Calculated properties

Q: What does DFT-PBEsol give for the (110) surface of Fe2CoNi [P4/mmm] (8.1 Å film)?
A: The ⟨dNN⟩ is 2.374 Å, the film thickness (nucleus to nucleus) is 6.289 Å and the smallest interatomic separation is 2.351 Å.

Q: What does DFT-r2SCAN give for the (101) surface plane of TiSb2 [I4/mcm] (4.3 Å thick film)?
A: The ⟨dNN⟩ is 2.773 Å, the film thickness (nucleus to nucleus) is 3.474 Å and the smallest interatomic separation is 2.772 Å.

Task: estimate the DFT-PBEsol result for the (100) surface plane of GaAl2P2N [Imm2] (3.6 Å thick film).
Answer: ⟨dNN⟩ 2.075 Å, film thickness (nucleus to nucleus) 4.115 Å and smallest interatomic separation 1.802 Å

Task: estimate the DFT-PBEsol result for the (010) surface of SrCl2 [Pnnm] (6.6 Å film).
Answer: ⟨dNN⟩ 2.797 Å, film thickness (nucleus to nucleus) 5.690 Å and smallest interatomic separation 2.788 Å

Task: estimate the DFT-PBEsol result for the (11-20) surface of In2PAs [R-3m] (5.9 Å film).
Answer: ⟨dNN⟩ 2.706 Å, film thickness (nucleus to nucleus) 3.885 Å and smallest interatomic separation 2.675 Å

Q: What does DFT-PBEsol give for the (11-20) surface plane of KNaF2 [R-3m] (8.7 Å thick film)?
A: The ⟨dNN⟩ is 2.342 Å, the film thickness (nucleus to nucleus) is 7.333 Å and the smallest interatomic separation is 2.213 Å.

Task: estimate the DFT-PBE result for the (110) surface plane of Ta2NbRu3 [P4/mmm] (6.5 Å thick film).
Answer: ⟨dNN⟩ 2.657 Å, film thickness (nucleus to nucleus) 4.558 Å and smallest interatomic separation 2.597 Å

Task: estimate the DFT-PBE result for the (11-20) surface plane of YScInN3 [P3m1] (5.0 Å thick film).
Answer: ⟨dNN⟩ 2.150 Å, film thickness (nucleus to nucleus) 3.446 Å and smallest interatomic separation 2.029 Å

Task: estimate the rev-vdW-DF2 result for a 2D sheet of CrCl3 [C2/m] (number of layers: 2).
Answer: ⟨dNN⟩ 2.342 Å, geometric thickness (center to center of the outermost atoms) 8.446 Å and average spacing between neighboring layers 5.776 Å

Q: What does DFT-PBE give for the (100) surface of IrCo4 [C2/m] (3.6 Å film)?
A: The ⟨dNN⟩ is 2.404 Å, the film thickness (nucleus to nucleus) is 2.631 Å and the smallest interatomic separation is 2.376 Å.

Q: What does DFT (LDA) give for a 2D sheet of ZrSnSTe3?
A: The ⟨dNN⟩ is 2.701 Å, the geometric thickness (center to center of the outermost atoms) is 3.643 Å, the length of lattice vector a is 3.827 Å, the lattice parameter b is 6.934 Å and the avg. distance from Te to its 3 NNs is 2.914 Å.

Task: estimate the DFT-PBE result for the (10-11) surface plane of GeBi2S2Te2 [R-3m] (3.5 Å thick film).
Answer: ⟨dNN⟩ 2.664 Å, film thickness (nucleus to nucleus) 2.319 Å and smallest interatomic separation 2.488 Å